Simulation summary

Compound  Symmetry  Method  ΔHf [eV per atom]
Cs3Pb2PaO6  P-3m1  r2SCAN meta-GGA  -2.22
Sc2Ge3  Immm  r2SCAN meta-GGA  -0.66
PdP2O6  C2/c  r2SCAN meta-GGA  -1.84
Ni4GeSi  Pnma  r2SCAN meta-GGA  -0.40